Calculated properties

Be2In2O5 (P-1, #2) was studied in r2SCAN meta-GGA, where its theoretical band gap equals 2.95 eV.

Within HSE06 hybrid DFT, Ca4CdO5 (R-3m, #166) is found to have a volume of 13.6 Å³ per atom.

FeAl3Sb4 (P-4m2, #115) was studied in r2SCAN meta-GGA, where its net moment equals 0.00 μB per atom.

La2Be31Si2 (P-6, #174) was studied in r2SCAN meta-GGA, where its bulk modulus equals 102 GPa.

Within r2SCAN meta-GGA, the CaLu5Sc5SiO18(001) surface (Cm, #8) (remark: may be polar) is found to have a surface energy of 1.14 J/m².

A neutral Ag vacancy in Cs2AgVTeS3 (Cc) (Ag-rich) was studied in r2SCAN meta-GGA, where its defect formation energy equals 1.18 eV.

Within r2SCAN+rVV10, La3SbTe2 (P-3m1, #164) is found to have a net moment of 0.00 μB per atom.

The point defect Ag(i) in ordered In2Se1.5S1.5 (I4_1md, #109) was studied in r2SCAN+rVV10, where its volume that one added Ag atom takes up equals 16.8 Å³ and its change of the cell's net moment with one Ag atom added equals 0.00 μB.

Pt5Ga3 (Pmma) was studied in r2SCAN meta-GGA, where its energy of formation equals -0.56 eV per atom.

Within r2SCAN meta-GGA, ZrVZn4 (P4/mmm) is found to have a volume of 15.4 Å³ per atom.

Within r2SCAN meta-GGA, ScZr8O9 (P-6) is found to have a density of 6.64 g/cm³, an energy above competing phases of 22 meV/atom, a cohesive energy of 7.10 eV/atom and a states at Fermi level of 0.16 per eV per atom.

Er15Lu48Si (P-6m2, #187) was studied in DFT (PBEsol), where its energy of formation equals -0.01 eV per atom.

Within r2SCAN meta-GGA, NiZn2 (C2/m, #12) is found to have a net moment of 0.00 μB per atom.

Within r2SCAN meta-GGA, NiOs9Cu6Zn2H2 (P3m1) is found to have a density of 15.60 g/cm³, an energy above competing phases of 89 meV/atom, a cohesive energy of 5.39 eV/atom and a states at Fermi level of 0.43 per eV per atom.

Ti3Hg2C2 (R-3m, #166) was studied in r2SCAN meta-GGA, where its energy of formation equals -0.70 eV per atom.

Cu4Ti3O8 (R-3m, #166) was studied in r2SCAN meta-GGA, where its density equals 4.96 g/cm³, its energy above competing phases equals 98 meV/atom and its cohesive energy equals 5.59 eV/atom.